Relaxed structures from a DFT study of interstitial C in Al8SbAs7 (F-43m)

They can include metastable forms and reference structures, such as a clean host or a free molecule. Learned potentials proposed many of the starting structures, and made any amorphous part.

A periodic cell (Al32As28CSb4, atomic moments summing to 1 μB), relaxed in r2SCAN with forces of up to 0.14 eV/Å left:
65
Lattice="0 11.485 0 -11.485 0 0 0 0 11.485" pbc="T T T"
Sb -0.011 0.035 0.038
As -8.583 2.872 0.014
As -2.892 2.888 0.026
As -11.466 5.724 0.052
As -8.702 8.641 0.085
As -2.797 8.608 0.068
Al -4.329 1.412 1.416
Al -7.155 10.064 1.422
Al -9.976 1.514 1.512
Al -7.214 4.279 1.501
Al -1.452 4.316 1.463
Al -10.08 7.17 1.507
Al -4.25 7.269 1.512
Al -1.488 10.021 1.535
As -8.587 0.015 2.869
As -2.887 0.027 2.89
As -11.482 2.89 2.887
As -5.728 2.894 2.881
As -2.897 5.75 2.887
As -8.582 5.766 2.907
As -5.751 8.635 2.891
As -0.025 8.626 2.883
Al -1.499 7.239 4.246
Al -7.221 1.515 4.261
Al -1.447 1.461 4.317
Al -9.976 4.265 4.262
Al -4.248 10 4.266
Al -10.101 10.087 4.256
Al -4.337 4.365 4.368
Al -7.155 7.205 4.367
As -11.469 0.048 5.726
As -2.895 2.885 5.747
Sb -0.019 5.737 5.736
As -8.74 8.62 5.667
As -2.807 8.662 5.722
Sb -5.74 0.005 5.77
As -8.589 2.903 5.762
As -5.682 5.87 5.873
Al -7.523 10.171 7.074
Al -10.084 1.501 7.177
Al -1.489 4.234 7.24
Al -7.158 4.358 7.198
Al -10.046 7.237 7.245
Al -1.402 10.105 7.164
Al -4.253 1.513 7.266
Al -4.093 7.314 7.337
As -6.514 8.48 8.444
As -2.814 0.058 8.605
As -5.75 2.892 8.634
As -0.028 2.873 8.631
As -8.741 5.655 8.621
As -0.022 8.631 8.631
As -8.708 0.087 8.651
As -2.786 5.713 8.661
C -4.675 8.615 8.691
Al -1.498 1.522 10.025
Al -4.243 4.269 9.996
Al -10.037 10.011 10.019
Al -4.11 9.966 9.987
Al -7.151 1.42 10.064
Al -10.101 4.249 10.094
Al -7.515 7.09 10.138
Al -1.396 7.163 10.11
As -5.688 11.403 11.405
Sb -5.735 5.793 11.468

A periodic cell (Al32As28CSb4, charge -2), relaxed in r2SCAN with forces of up to 0.25 eV/Å left:
65
Lattice="0 11.485 0 -11.485 0 0 0 0 11.485" pbc="T T T"
Sb -11.441 0.005 0.031
Sb -5.711 5.744 0.037
As -2.854 8.592 0.017
As -2.83 2.838 0.08
As -8.53 2.918 0.056
Al -10.159 7.222 1.327
Al -7.177 10.13 1.378
Al -4.321 1.407 1.493
Al -9.968 1.552 1.509
Al -1.435 4.316 1.528
Al -1.496 10.006 1.498
Al -7.162 4.31 1.645
Al -4.239 7.225 1.553
As -8.759 5.847 2.715
As -5.708 8.774 2.783
As -8.602 0.03 2.872
As -2.834 0.005 2.904
As -11.421 2.915 2.944
As -0.015 8.632 2.873
As -5.643 2.889 2.985
As -2.926 5.715 2.995
Al -7.401 7.546 4.041
Al -1.393 1.444 4.339
Al -7.207 1.506 4.279
Al -9.83 4.301 4.321
Al -1.484 7.224 4.274
Al -4.212 9.998 4.295
Al -10.096 10.123 4.301
Al -4.373 4.427 4.708
As -6.693 5.53 4.838
As -8.668 8.765 5.748
Sb -5.693 0.019 5.779
As -2.787 2.835 5.795
As -8.513 2.86 5.846
Sb -11.435 5.741 5.765
As -2.931 8.513 5.787
As -0.029 11.476 5.77
C -5.221 5.315 6.265
Al -6.786 4.425 7.114
Al -4.371 6.828 7.112
Al -9.999 1.399 7.164
Al -9.91 7.224 7.225
Al -1.451 9.982 7.173
Al -4.179 1.481 7.299
Al -1.415 4.216 7.285
Al -7.181 10.001 7.262
As -5.689 8.517 8.55
As -8.568 0.005 8.644
As -8.483 5.722 8.558
As -11.454 8.592 8.613
As -11.398 2.838 8.651
As -5.679 2.828 8.691
As -2.807 5.692 8.668
As -2.823 11.432 8.656
Al -1.455 1.487 10.027
Al -9.957 4.322 10.048
Al -7.203 7.23 9.995
Al -9.977 10.002 9.979
Al -4.308 9.986 10.031
Al -7.14 1.447 10.087
Al -4.194 4.213 10.059
Al -1.422 7.156 10.051
As -0.029 5.712 11.454
As -8.603 8.632 11.467
As -5.705 11.48 11.453

A periodic cell (Al64As56CSb8, charge -2), relaxed in r2SCAN:
129
Lattice="-11.485 0 11.485 0 11.485 11.485 -11.485 11.485 0" pbc="T T T"
As -2.838 2.853 0.046
As -8.599 8.597 0.012
As -5.73 2.882 2.868
As -8.609 5.747 2.878
As -11.476 8.597 2.886
As -5.732 8.613 2.882
As -14.337 11.493 2.887
As -8.593 11.475 2.894
Al -4.3 4.319 4.314
Al -7.17 7.181 4.318
Al -10.051 10.052 4.314
Al -12.886 12.929 4.311
Sb -5.742 0.028 5.739
As -2.854 2.886 5.74
As -11.512 11.45 5.748
As -8.616 2.882 5.755
As -5.735 5.747 5.751
As -8.608 8.613 5.754
As -2.856 8.612 5.759
Al -12.988 10.011 7.137
Al -10.04 12.911 7.127
Al -7.171 4.319 7.186
Al -9.999 7.231 7.24
Al -4.299 7.178 7.186
Al -7.222 9.998 7.246
Al -15.731 13.002 7.239
Al -12.951 15.755 7.233
As -11.44 2.855 8.647
As -5.744 2.887 8.631
As -8.611 5.742 8.629
As -11.518 8.616 8.591
As -5.728 8.61 8.629
As -20.082 11.494 8.633
As -14.368 11.482 8.604
As -8.619 11.496 8.601
As -11.468 14.356 8.598
As -14.344 17.237 8.623
As -14.315 5.708 8.657
As -2.837 11.448 8.65
As -5.716 14.314 8.654
Al -10.019 10.017 9.948
Al -12.941 7.171 10.031
Al -7.237 7.245 10.01
Al -15.836 10.013 9.985
Al -7.171 12.924 10.039
Al -12.995 13.006 9.978
Al -15.737 15.757 10.018
Al -10.012 15.828 9.993
Al -10.024 4.301 10.089
Al -4.294 10.041 10.076
Al -18.659 12.931 10.084
Al -12.901 18.667 10.069
As -11.54 5.732 11.432
As -8.645 8.658 11.449
As -14.382 8.616 11.454
Sb -22.934 11.489 11.521
As -17.225 11.453 11.462
Sb -11.506 11.502 11.467
As -5.733 11.516 11.456
As -20.045 14.39 11.542
As -14.375 14.358 11.504
As -8.613 14.377 11.459
Sb -17.234 17.242 11.525
As -11.486 17.21 11.487
As -14.348 20.085 11.514
Al -10.178 7.236 12.794
Al -12.882 4.3 12.948
Al -18.657 10.052 12.922
Al -7.204 10.139 12.851
Al -15.846 12.916 12.936
Al -4.3 12.909 12.928
Al -10.024 13.029 12.948
Al -10.057 18.652 12.914
Al -15.731 7.231 12.975
Al -13.026 10.018 12.954
Al -21.442 13.001 13.013
Al -7.231 15.743 12.968
Al -12.981 15.829 12.961
Al -15.748 18.726 13.038
Al -12.963 21.474 12.996
Al -18.686 15.787 13.112
As -8.791 5.864 14.178
As -11.524 8.658 14.326
As -5.757 8.769 14.263
As -8.645 11.536 14.326
As -14.341 5.742 14.361
As -14.372 11.498 14.353
As -22.913 14.389 14.411
As -17.151 14.375 14.439
As -11.514 14.378 14.358
As -14.439 17.207 14.462
Al -18.936 19.011 15.518
Al -12.96 7.246 15.735
Al -18.712 13.011 15.749
Al -7.245 12.998 15.725
Al -10.003 15.743 15.739
Al -13.011 18.722 15.74
Al -15.728 21.485 15.749
Al -15.725 10 15.752
Al -10.121 10.14 15.766
Al -12.934 12.926 15.802
Al -21.342 15.787 15.77
Al -15.891 15.931 16.17
As -18.155 17.006 16.315
As -8.707 8.771 17.211
Sb -17.213 11.497 17.245
As -11.514 11.518 17.237
Sb -22.929 17.242 17.222
Sb -11.504 17.222 17.24
As -14.449 20.014 17.247
As -14.319 14.314 17.257
As -20.024 14.372 17.309
C -16.709 16.811 17.747
Al -18.289 15.931 18.571
Al -15.871 18.328 18.586
Al -12.893 10.043 18.678
Al -10.042 12.911 18.67
Al -21.415 18.727 18.707
Al -18.705 21.487 18.724
Al -15.694 12.959 18.764
Al -12.963 15.695 18.755
As -19.994 17.208 20.021
As -17.21 20.016 20.007
As -22.94 20.085 20.108
Al -18.715 18.723 21.447
Al -12.951 12.966 21.504
Al -15.701 15.694 21.494
Al -21.458 21.474 21.492
Sb -17.215 17.222 22.952

A periodic cell (Al32As28CSb4, charge -2), relaxed in r2SCAN:
65
Lattice="0 11.485 0 -11.485 0 0 0 0 11.485" pbc="T T T"
As -5.732 0.045 0.011
As -2.841 2.893 0.013
As -2.865 8.648 0.016
As -8.537 8.663 0.276
Al -10.045 1.488 1.4
Al -1.428 4.368 1.427
Al -4.292 1.466 1.451
Al -7.215 4.226 1.458
Al -10.032 7.188 1.506
Al -4.273 7.263 1.464
Al -1.452 10.054 1.452
Al -7.152 10.168 1.549
As -0.011 2.896 2.841
As -2.877 0.01 2.879
As -8.616 0.151 2.887
As -5.732 2.877 2.904
As -8.61 5.674 2.864
As -2.865 5.792 2.867
As -5.72 8.65 2.87
As -0.017 8.648 2.865
Al -7.184 7.177 4.221
Al -10.072 10.143 4.214
Al -1.449 1.467 4.292
Al -9.999 4.234 4.287
Al -4.299 4.351 4.3
Al -1.464 7.264 4.274
Al -4.301 10.046 4.302
Al -7.178 1.476 4.366
As -8.681 8.622 5.473
As -0.01 0.045 5.732
As -2.904 2.876 5.732
As -5.72 5.816 5.72
As -2.869 8.649 5.723
As -8.599 2.89 5.806
Sb -11.434 5.789 5.793
Sb -5.922 11.279 5.921
Al -10.01 1.374 7.224
Al -4.366 1.476 7.178
Al -1.458 4.226 7.215
Al -7.154 4.406 7.156
Al -4.222 7.177 7.186
Al -1.547 10.168 7.153
Al -9.993 7.524 7.25
Al -7.519 9.363 7.518
As -0.274 8.665 8.54
As -2.886 0.151 8.615
As -11.427 2.888 8.624
As -5.804 2.89 8.601
As -2.863 5.675 8.611
As -8.595 5.83 8.595
C -8.641 7.965 8.641
As -8.621 11.333 8.622
As -5.474 8.625 8.68
Al -9.749 9.393 9.751
Al -7.223 1.374 10.011
Al -1.399 1.487 10.045
Al -4.285 4.234 10.001
Al -10.045 4.401 10.045
Al -1.505 7.188 10.033
Al -7.249 7.524 9.993
Al -4.215 10.145 10.072
Sb -11.332 11.321 11.333
As -8.623 2.887 11.427
Sb -5.792 5.79 11.434
As -11.477 5.82 11.477

A periodic cell (Al64As56CSb8, charge -2), relaxed in r2SCAN:
129
Lattice="-11.485 0 11.485 0 11.485 11.485 -11.485 11.485 0" pbc="T T T"
As -8.555 8.627 0.283
As -0.006 2.846 2.853
As -8.621 5.699 2.929
As -2.887 5.745 2.879
As -11.5 8.64 2.905
As -5.739 8.61 2.911
As -8.631 11.552 2.933
Al -4.315 4.296 4.312
Al -7.182 7.163 4.331
Al -10.061 10.078 4.332
Al -12.942 12.925 4.299
As -14.335 8.642 5.742
As -2.913 8.608 5.737
As -2.905 2.846 5.751
As -5.764 5.713 5.759
As -8.623 8.619 5.752
As -11.483 11.529 5.759
Al -7.194 4.26 7.19
Al -10.002 7.231 7.247
Al -4.335 7.162 7.178
Al -7.245 10.007 7.242
Al -12.912 10.081 7.183
Al -15.818 12.884 7.17
Al -10.052 12.97 7.193
Al -12.992 15.751 7.208
As -14.31 5.7 8.624
As -8.621 5.724 8.618
As -2.932 5.699 8.617
As -11.496 8.621 8.624
As -5.754 8.618 8.62
As -0.287 8.625 8.55
As -8.624 11.512 8.621
As -14.312 11.554 8.612
As -2.936 11.55 8.626
As -17.273 14.273 8.613
As -11.461 14.434 8.628
As -16.954 8.621 8.682
Al -10.053 4.262 10.048
Al -7.249 7.23 9.998
Al -10.004 10.008 9.999
Al -18.702 12.781 10.025
Al -12.95 13.04 9.988
Al -7.196 12.97 10.047
Al -15.79 15.678 9.975
Al -13.024 18.664 10.04
Al -12.911 7.163 10.066
Al -15.682 10.116 10.079
Al -4.334 10.079 10.058
Al -10.079 15.924 10.077
As -11.486 5.709 11.482
As -14.336 8.61 11.504
As -8.627 8.62 11.491
As -2.907 8.639 11.495
As -17.21 11.466 11.517
Sb -11.495 11.512 11.494
As -5.764 11.529 11.479
As -20.115 14.273 11.454
As -2.855 14.331 11.487
As -14.358 14.376 11.501
As -8.631 14.432 11.459
Sb -17.242 17.207 11.489
As -11.514 17.318 11.512
Al -12.936 4.297 12.933
Al -10.069 7.162 12.907
Al -7.184 10.078 12.908
Al -21.556 12.883 12.91
Al -15.799 12.929 12.924
Al -4.301 12.923 12.937
Al -18.753 15.676 12.939
Al -12.923 15.835 12.919
Al -12.942 21.526 12.937
Al -15.763 7.227 12.967
Al -12.984 9.993 12.982
Al -18.646 10.117 13.047
Al -9.99 13.039 12.951
Al -7.211 15.75 12.989
Al -15.754 18.74 12.972
Al -10.043 18.665 13.022
As -8.627 5.701 14.308
As -11.506 8.608 14.333
As -5.745 8.64 14.334
As -8.612 11.551 14.308
As -14.363 11.495 14.361
As -5.751 14.33 14.384
As -17.221 14.378 14.366
As -11.505 14.377 14.355
As -14.362 17.254 14.359
As -14.365 22.956 14.363
Al -15.744 9.995 15.742
Al -10.082 10.116 15.678
Al -21.517 15.751 15.735
Al -18.683 18.662 15.699
Al -12.974 7.225 15.756
Al -12.925 12.927 15.797
Al -7.172 12.885 15.813
Al -18.737 13.042 15.773
Al -9.978 15.676 15.786
Al -15.802 15.836 15.801
Al -12.975 18.74 15.752
Al -15.79 21.527 15.787
As -8.684 8.624 16.954
Sb -17.235 11.511 17.233
As -11.518 11.465 17.208
As -14.367 14.376 17.217
Sb -11.49 17.206 17.238
As -17.213 17.315 17.211
As -8.615 14.271 17.269
As -20.101 14.431 17.266
Sb -22.925 17.283 17.287
Sb -17.412 22.733 17.406
Al -13.049 10.116 18.642
Al -18.648 15.921 18.644
Al -10.028 12.781 18.699
Al -15.775 13.042 18.734
Al -12.941 15.676 18.748
Al -15.699 18.662 18.679
Al -21.474 19.003 18.734
Al -18.988 20.834 18.987
As -11.459 14.271 20.111
As -17.269 14.431 20.095
As -20.107 17.31 20.102
C -20.109 19.441 20.107
As -20.105 22.777 20.102
Al -21.231 20.843 21.227
Al -15.737 15.749 21.513
Al -18.737 19.005 21.472
Al -12.913 12.881 21.552
Sb -22.806 22.731 22.803
Sb -17.292 17.281 22.918

A periodic cell (Al32As28CSb4, charge -2), relaxed in r2SCAN with forces of up to 0.29 eV/Å left:
65
Lattice="0 11.485 0 -11.485 0 0 0 0 11.485" pbc="T T T"
As -2.867 2.807 0.04
As -8.611 2.891 0.043
Sb -5.626 5.688 0.033
Sb -0.016 0.036 0.058
As 0 5.807 0.112
As -2.863 8.631 0.052
As -5.837 11.392 0.064
C -8.969 8.998 0.506
Al -4.371 1.384 1.446
Al -1.457 4.329 1.439
Al -9.94 7.52 1.404
Al -7.501 9.916 1.371
Al -7.257 4.31 1.505
Al -4.252 7.269 1.548
Al -10.027 1.533 1.56
Al -1.5 10.032 1.565
As -5.833 8.634 2.849
As -2.911 0.023 2.928
As -5.755 2.883 2.874
As -0.032 2.925 2.935
As -8.638 5.836 2.852
As -2.866 5.751 2.912
As -8.664 11.482 2.914
As -0.03 8.656 2.963
Al -7.242 1.452 4.228
Al -9.99 4.321 4.284
Al -4.294 4.296 4.31
Al -7.181 7.17 4.343
Al -1.463 7.225 4.294
Al -4.307 9.968 4.253
Al -1.435 1.439 4.362
Al -10.08 10.069 4.402
As -8.643 2.779 5.705
As -5.714 5.714 5.736
As -2.862 8.617 5.719
As -0.031 0.008 5.832
As -2.861 2.884 5.782
As -8.614 8.604 5.821
Sb -5.761 11.482 5.778
Sb -11.421 5.827 5.856
Al -7.109 4.132 7.047
Al -4.217 7.141 7.129
Al -1.463 10.018 7.247
Al -10.047 1.386 7.289
Al -4.233 1.469 7.263
Al -1.435 4.25 7.265
Al -7.246 9.99 7.313
Al -9.913 7.288 7.484
As -8.499 5.502 8.431
As -5.552 8.65 8.51
As -5.726 2.826 8.638
As -2.841 5.729 8.639
As -2.871 0.006 8.657
As -11.435 2.906 8.689
As -0.002 8.698 8.752
As -8.644 11.396 8.775
Al -6.822 6.933 9.614
Al -1.467 1.495 10.016
Al -4.191 4.188 10.012
Al -7.181 1.406 10.099
Al -9.985 4.439 10.133
Al -1.416 7.175 10.103
Al -4.298 10.063 10.119
Al -9.855 9.849 10.411
As -8.818 7.551 10.545

A periodic cell (Al32As28CSb4, charge -1, atomic moments summing to 0.5 μB), relaxed in r2SCAN with forces of up to 0.30 eV/Å left:
65
Lattice="0 11.485 0 -11.485 0 0 0 0 11.485" pbc="T T T"
Sb -5.712 5.742 0.027
As -2.868 8.581 0.032
Sb -11.445 11.481 0.033
As -2.815 2.834 0.073
As -8.53 2.912 0.057
Al -10.169 7.232 1.317
Al -7.172 10.113 1.391
Al -4.297 1.402 1.483
Al -9.961 1.533 1.502
Al -1.435 4.316 1.516
Al -1.499 9.997 1.498
Al -7.163 4.301 1.622
Al -4.245 7.202 1.567
As -8.772 5.842 2.706
As -5.741 8.716 2.821
As -8.592 0.029 2.881
As -11.441 2.887 2.918
As -0.01 8.636 2.878
As -2.843 11.472 2.907
As -5.625 2.889 2.962
As -2.918 5.698 3.005
Al -7.532 7.569 4.073
Al -1.398 1.428 4.332
Al -7.186 1.52 4.262
Al -9.91 4.296 4.272
Al -1.489 7.233 4.273
Al -4.229 9.979 4.298
Al -10.106 10.14 4.304
Al -4.313 4.338 4.704
As -6.593 5.562 4.762
Sb -5.7 0.018 5.774
As -0.009 0.024 5.778
As -2.757 2.806 5.831
As -8.479 2.949 5.791
Sb -11.447 5.749 5.764
As -2.927 8.517 5.792
As -8.717 8.782 5.796
C -5.256 5.341 6.19
Al -4.386 6.845 7.114
Al -9.975 1.462 7.163
Al -6.762 4.396 7.176
Al -1.435 9.99 7.177
Al -4.17 1.449 7.302
Al -1.404 4.225 7.298
Al -9.937 7.216 7.254
Al -7.18 10.009 7.268
As -8.566 0.029 8.631
As -8.471 5.723 8.563
As -5.692 8.522 8.551
As -11.461 8.592 8.628
As -5.646 2.817 8.704
As -11.389 2.853 8.661
As -2.821 5.698 8.653
As -2.814 11.422 8.665
Al -1.442 1.482 10.023
Al -7.203 7.244 10.003
Al -9.975 10.017 9.971
Al -4.303 9.983 10.043
Al -7.143 1.446 10.093
Al -4.175 4.22 10.069
Al -9.953 4.326 10.058
Al -1.438 7.161 10.054
As -0.035 5.715 11.448
As -8.608 8.641 11.466
As -5.703 11.48 11.464

A periodic cell (Al32As28CSb4, charge -1, atomic moments summing to 0.5 μB), relaxed in r2SCAN with forces of up to 0.14 eV/Å left:
65
Lattice="0 11.485 0 -11.485 0 0 0 0 11.485" pbc="T T T"
Sb -5.682 5.858 0.096
Al -7.396 10.1 1.3
Al -4.311 1.407 1.424
Al -1.415 4.276 1.412
Al -10.064 7.154 1.396
Al -1.447 10.011 1.438
Al -10.024 1.553 1.482
Al -7.2 4.256 1.467
Al -4.054 7.307 1.583
As -8.703 0.056 2.844
As -2.783 0.052 2.821
As -8.647 5.692 2.83
As -11.469 8.607 2.845
As -5.728 2.857 2.852
As -0.011 2.887 2.873
As -2.776 5.671 2.877
C -4.627 8.545 2.899
As -6.44 9.084 3.219
Al -7.178 1.404 4.223
Al -9.958 4.196 4.242
Al -3.965 9.851 4.154
Al -1.426 1.457 4.306
Al -4.303 4.314 4.284
Al -7.365 7.156 4.332
Al -1.429 7.191 4.256
Al -10.076 10.059 4.308
Sb -5.594 11.379 5.642
As -0.005 0.023 5.747
As -8.542 2.83 5.719
As -2.887 2.871 5.735
As -5.751 5.79 5.678
Sb -11.429 5.694 5.752
As -8.719 8.604 5.809
As -2.729 8.573 5.814
Al -7.144 4.319 7.137
Al -4.291 7.183 7.144
Al -10.02 1.435 7.152
Al -4.278 1.48 7.23
Al -1.496 4.236 7.22
Al -7.194 9.992 7.157
Al -1.405 10.07 7.208
Al -10.028 7.223 7.293
As -8.562 0.007 8.56
As -2.874 0.012 8.617
As -11.463 2.868 8.591
As -5.732 2.907 8.62
As -8.584 5.724 8.602
As -2.875 5.735 8.595
As -5.725 8.612 8.582
As -0.021 8.62 8.622
Al -9.985 10.004 9.913
Al -7.159 1.436 10.031
Al -1.488 1.499 9.976
Al -10.035 4.304 10.033
Al -4.263 4.3 10.031
Al -7.199 7.221 9.973
Al -1.429 7.167 10.023
Al -4.305 10.04 10.04
Sb -11.436 0.025 11.436
As -0.007 5.719 11.45
As -8.68 8.576 11.374
As -2.807 8.629 11.416
As -8.591 2.882 11.462
As -2.88 2.861 11.471
As -5.761 11.461 11.472

A periodic cell (Al64As56CSb8, charge -1, atomic moments summing to 0.5 μB), relaxed in r2SCAN:
129
Lattice="-11.485 0 11.485 0 11.485 11.485 -11.485 11.485 0" pbc="T T T"
As -2.887 2.883 0.01
As -0.013 2.878 2.89
As -2.794 5.668 2.89
As -8.718 11.537 2.863
As -6.398 8.959 3.257
Al -4.319 4.322 4.298
Al -7.385 7.098 4.345
Al -10.092 10.059 4.312
Al -12.936 12.925 4.318
Sb -5.747 0.003 5.747
As -2.889 2.881 5.742
As -5.772 5.76 5.708
As -11.512 11.492 5.75
As -8.573 14.316 5.747
As -8.717 8.604 5.787
As -2.793 8.581 5.823
Al -7.176 4.32 7.16
Al -4.325 7.18 7.155
Al -7.207 9.984 7.156
Al -12.936 10.06 7.182
Al -10.044 12.908 7.168
Al -15.74 12.987 7.245
Al -12.974 15.728 7.237
Al -10.049 7.237 7.271
As -8.618 0.005 8.614
As -11.49 2.866 8.623
As -5.769 2.866 8.615
As -14.367 5.746 8.633
As -8.629 5.729 8.603
As -2.89 5.737 8.596
As -17.224 8.606 8.616
As -11.498 8.635 8.626
As -5.753 8.609 8.596
As -0.015 8.602 8.611
As -14.374 11.483 8.624
As -8.57 11.484 8.572
As -2.893 11.49 8.607
As -11.475 14.343 8.611
As -8.596 17.216 8.632
Al -12.888 7.173 10.033
Al -7.243 7.228 9.975
Al -9.951 10.001 9.967
Al -4.325 10.053 10.033
Al -7.173 12.925 10.042
Al -12.974 12.969 9.992
Al -15.735 15.722 9.98
Al -12.939 18.65 10.04
Al -10.05 4.304 10.051
Al -15.797 10.038 10.067
Al -18.652 12.892 10.07
Al -10.056 15.793 10.051
As -14.268 8.632 11.414
As -8.692 20.082 11.427
As -8.618 2.86 11.472
As -11.473 5.731 11.48
Sb -5.748 5.732 11.475
As -8.61 8.603 11.488
As -2.889 8.611 11.468
As -17.248 11.438 11.52
Sb -11.439 11.492 11.467
As -5.749 11.484 11.478
Sb -0.028 11.494 11.472
As -14.37 14.34 11.479
As -8.595 14.372 11.475
As -11.514 17.213 11.47
Sb -17.186 5.873 11.619
Al -12.893 4.287 12.918
Al -10.054 7.166 12.919
Al -18.857 10.085 12.871
Al -7.177 10.052 12.912
Al -15.795 12.897 12.925
Al -4.323 12.924 12.914
Al -12.936 15.782 12.908
Al -10.09 18.65 12.902
Al -15.515 7.315 13.048
Al -12.946 10.009 12.961
Al -21.53 13.014 12.969
Al -9.973 12.996 12.977
Al -18.718 15.712 12.975
Al -7.23 15.76 12.979
Al -15.741 18.715 12.973
Al -12.998 21.476 12.97
C -16.027 8.611 14.33
As -14.258 11.567 14.33
As -11.5 14.351 14.347
As -8.711 17.16 14.337
As -11.482 8.601 14.362
As -5.752 8.607 14.356
As -8.616 11.474 14.358
As -2.885 11.492 14.355
As -17.225 14.335 14.357
As -5.752 14.36 14.354
As -20.089 17.218 14.353
As -14.37 17.21 14.352
As -11.507 20.094 14.351
Al -15.485 9.91 15.642
Al -18.692 12.907 15.731
Al -7.247 12.984 15.735
Al -21.44 15.704 15.744
Al -10.042 15.702 15.742
Al -12.993 18.71 15.733
Al -15.74 21.473 15.734
Al -12.959 7.206 15.761
Al -10.06 10.049 15.8
Al -12.897 12.948 15.809
Al -15.8 15.776 15.798
Al -18.658 18.647 15.799
Sb -17.109 11.398 17.137
As -11.48 11.488 17.239
As -14.367 14.351 17.241
As -8.628 14.355 17.237
Sb -22.928 17.201 17.24
As -17.226 17.215 17.232
Sb -11.513 17.215 17.244
As -20.096 20.09 17.224
As -14.366 20.092 17.236
Al -12.906 10.061 18.688
Al -10.057 12.919 18.667
Al -15.784 12.979 18.715
Al -13.005 15.724 18.74
Al -18.657 15.783 18.669
Al -21.461 18.715 18.738
Al -15.799 18.651 18.667
Al -18.725 21.471 18.727
As -17.22 14.392 20.138
Al -21.517 21.484 21.448
Al -13.014 12.987 21.471
Al -18.708 18.719 21.499
Al -15.77 15.804 21.551

A periodic cell (Al32As28CSb4, charge -1, atomic moments summing to 0.4 μB), relaxed in r2SCAN with forces of up to 0.21 eV/Å left:
65
Lattice="0 11.485 0 -11.485 0 0 0 0 11.485" pbc="T T T"
As -5.74 0.037 0.043
As -0.011 5.763 0.04
As -2.724 8.779 0.011
As -8.738 2.825 0.071
As -2.908 2.922 0.107
Sb -5.688 5.7 0.081
As -8.47 8.485 0.138
C -0.256 0.382 0.254
Al -10.373 1.315 1.305
Al -1.242 10.441 1.286
Al -4.349 1.481 1.518
Al -7.299 4.22 1.534
Al -1.467 4.365 1.506
Al -10.075 7.189 1.479
Al -4.172 7.335 1.475
Al -7.177 10.099 1.471
As -8.734 0.041 2.783
As -0.018 8.767 2.772
As -2.866 0.045 2.875
As -0.053 2.842 2.852
As -8.637 5.75 2.901
As -2.883 5.822 2.925
As -5.72 8.653 2.871
As -5.803 2.876 2.958
Al -10.016 4.192 4.201
Al -1.478 7.361 4.24
Al -7.319 1.447 4.282
Al -4.328 4.339 4.346
Al -7.155 7.185 4.282
Al -4.261 10.033 4.29
Al -10.068 10.083 4.293
Al -1.481 1.472 4.352
Sb -0.051 5.667 5.656
As -8.637 8.591 5.674
As -0.006 0.04 5.768
As -8.647 2.895 5.763
As -2.936 2.871 5.802
As -5.748 5.779 5.768
As -2.847 8.705 5.794
Sb -5.876 11.396 5.858
Al -9.925 7.074 7.094
Al -10.144 1.529 7.221
Al -7.169 4.301 7.183
Al -4.282 7.212 7.182
Al -4.303 1.451 7.299
Al -1.53 4.25 7.295
Al -1.395 10.145 7.293
Al -7.408 9.818 7.426
As -0.096 8.298 8.354
As -8.607 0.206 8.639
As -5.759 2.889 8.649
As -8.587 5.716 8.639
As -2.909 5.757 8.645
As -0.085 2.879 8.747
As -5.675 8.604 8.68
As -2.826 0.101 8.758
Al -9.342 9.039 9.416
Sb -10.989 10.938 9.913
Al -4.242 4.234 10.024
Al -7.14 7.172 10.035
Al -10.069 4.319 10.077
Al -1.453 7.163 10.082
Al -4.279 10.1 10.08
Al -7.177 1.521 10.163
Al -1.37 1.441 10.428

A periodic cell (Al32As28CSb4, charge +1, atomic moments summing to 0.5 μB), relaxed in r2SCAN with forces of up to 0.16 eV/Å left:
65
Lattice="0 11.485 0 -11.485 0 0 0 0 11.485" pbc="T T T"
As -5.68 11.47 0.008
Al -4.307 1.446 1.424
Al -9.913 1.514 1.422
Al -7.232 4.233 1.44
Al -1.418 4.312 1.41
Al -10.044 7.154 1.441
Al -7.162 10.078 1.408
Al -4.246 7.241 1.487
Al -1.466 9.981 1.483
As -8.607 0.004 2.84
As -2.867 0.013 2.829
As -11.446 2.862 2.802
As -2.854 5.747 2.843
As -5.762 8.62 2.842
As -5.745 2.879 2.85
As -8.584 5.757 2.859
As -11.436 8.639 2.866
Al -7.236 1.491 4.224
Al -1.445 1.462 4.222
Al -9.977 4.253 4.199
Al -1.48 7.251 4.211
Al -4.248 9.978 4.205
Al -4.321 4.336 4.269
Al -7.182 7.231 4.338
Al -10.02 10.084 4.323
Sb -5.701 0.033 5.702
As -0.077 0.006 5.668
As -8.609 2.879 5.727
As -2.842 2.915 5.667
Sb -11.45 5.767 5.683
As -5.746 5.761 5.714
As -2.879 8.608 5.704
As -8.559 8.742 5.838
Al -10.336 1.669 6.991
Al -7.167 4.334 7.149
Al -4.312 7.174 7.143
Al -1.482 10.056 7.14
Al -4.201 1.538 7.169
Al -1.535 4.345 7.172
Al -9.966 7.248 7.196
Al -7.063 10.098 7.394
As -5.683 2.922 8.537
As -0.148 8.472 8.542
As -2.881 0.006 8.581
As -0.096 2.997 8.602
As -8.607 5.749 8.583
As -2.921 5.744 8.584
As -5.662 8.58 8.643
As -9.507 11.438 8.604
C -7.686 0.009 8.664
Al -6.971 1.355 9.916
Al -1.537 1.524 9.938
Al -10.024 4.317 10.03
Al -4.248 4.251 9.98
Al -7.21 7.212 9.963
Al -1.493 7.086 10.059
Al -10.249 9.65 10.107
Al -4.262 10.04 10.067
As -8.534 2.816 11.345
Sb -11.475 0.057 11.427
As -2.871 2.881 11.479
As -11.462 5.733 11.472
Sb -5.727 5.745 11.475
As -8.589 8.58 11.482
As -2.834 8.6 11.484
